Task: estimate the r²SCAN result for cubic iridium in Fm-3m, cubic (under uniaxial strain perpendicular to (110), in-plane lattice parameters fixed) (remark: past the first instability in r2SCAN).
Answer: tension-positive in-plane direct stress along [001] at the highest stress reached 28.7 GPa, normal stress along the in-plane direction transverse to [001] at the highest stress (tensile positive, compressive negative) 20.9 GPa, d_min(Ir–Ir) at peak stress (neighbor pairs of the unstrained lattice) 2.72 angstrom and length of the longest original Ir–Ir bond at the stress maximum 3.13 angstrom

Q: What does r²SCAN give for cubic elemental rhodium in Fm-3m, cubic (under equibiaxial tensile strain in the (111) plane, relaxed along the normal) (remark: run without spin, though a magnetic state lies lower at the highest stress; past the first instability in r2SCAN)?
A: The tension-positive in-plane direct stress along [1-10] at the highest stress reached is 33.5 GPa, the normal stress along the in-plane direction transverse to [1-10] at the highest stress (tensile positive, compressive negative) is 33.5 GPa, the d_min(Rh–Rh) at peak stress (neighbor pairs of the unstrained lattice) is 2.68 angstrom and the length of the longest original Rh–Rh bond at the stress maximum is 3.06 angstrom.

Q: What does r²SCAN give for AlN in P63mc (wurtzite structure, in uniaxial strain normal to (0001), lateral lattice held)?
A: The tension-positive in-plane direct stress along [2-1-10] at the highest stress reached is 6.12 GPa, the normal stress along the in-plane direction transverse to [2-1-10] at the highest stress (tensile positive, compressive negative) is 6.12 GPa, the min. Al-N distance at max. stress (neighbors defined at zero strain) is 1.91 angstrom and the max. Al-N interatomic distance at max. stress (zero-strain neighbor list) is 2.19 angstrom.

Task: estimate the r²SCAN result for cubic nickel monoaluminide in Pm-3m, cubic (under equibiaxial tensile strain in the (100) plane, relaxed along the normal) (remark: past the first instability in r2SCAN).
Answer: tension-positive in-plane direct stress along [010] at the highest stress reached 30.8 GPa, normal stress along the in-plane direction transverse to [010] at the highest stress (tensile positive, compressive negative) 30.8 GPa, d_min(Ni–Ni) at peak stress (neighbor pairs of the unstrained lattice) 2.54 angstrom, length of the longest original Ni–Ni bond at the stress maximum 3.55 angstrom, d_min(Al–Al) at peak stress (neighbor pairs of the unstrained lattice) 2.54 angstrom and length of the longest original Al–Al bond at the stress maximum 3.55 angstrom

Q: What does r²SCAN give for cubic wolfram in Im-3m, cubic (under uniaxial strain perpendicular to (111), in-plane lattice parameters fixed)?
A: The tension-positive in-plane direct stress along [1-10] at the highest stress reached is 33.8 GPa, the normal stress along the in-plane direction transverse to [1-10] at the highest stress (tensile positive, compressive negative) is 33.8 GPa, the d_min(W–W) at peak stress (neighbor pairs of the unstrained lattice) is 2.86 angstrom and the length of the longest original W–W bond at the stress maximum is 3.65 angstrom.

Task: estimate the r²SCAN result for cubic molybdenum in Im-3m, cubic (under uniaxial strain perpendicular to (110), in-plane lattice parameters fixed) (remark: past the first instability in r2SCAN).
Answer: tension-positive in-plane direct stress along [001] at the highest stress reached 21.5 GPa, normal stress along the in-plane direction transverse to [001] at the highest stress (tensile positive, compressive negative) 27.5 GPa, d_min(Mo–Mo) at peak stress (neighbor pairs of the unstrained lattice) 2.73 angstrom and length of the longest original Mo–Mo bond at the stress maximum 3.60 angstrom

Q: What does r²SCAN give for LiNbO3 in R3c (LiNbO3-type structure, in uniaxial strain normal to (0001), lateral lattice held) (remark: past the first instability in r2SCAN)?
A: The tension-positive in-plane direct stress along [2-1-10] at the highest stress reached is 4.83 GPa, the normal stress along the in-plane direction transverse to [2-1-10] at the highest stress (tensile positive, compressive negative) is 4.83 GPa, the min. Nb-O distance at max. stress (neighbors defined at zero strain) is 1.85 angstrom, the max. Nb-O interatomic distance at max. stress (zero-strain neighbor list) is 2.41 angstrom, the min. Li-O distance at max. stress (neighbors defined at zero strain) is 2.12 angstrom and the max. Li-O interatomic distance at max. stress (zero-strain neighbor list) is 2.43 angstrom.

Task: estimate the r²SCAN result for rhombohedral aluminum(III) oxide in R-3c, rhombohedral (corundum prototype, stretched to equal strain along both in-plane axes of (0001), perpendicular strain optimized) (remark: past the first instability in r2SCAN).
Answer: tension-positive in-plane direct stress along [2-1-10] at the highest stress reached 55.4 GPa, normal stress along the in-plane direction transverse to [2-1-10] at the highest stress (tensile positive, compressive negative) 55.4 GPa, min. Al-O distance at max. stress (neighbors defined at zero strain) 2.05 angstrom and max. Al-O interatomic distance at max. stress (zero-strain neighbor list) 2.16 angstrom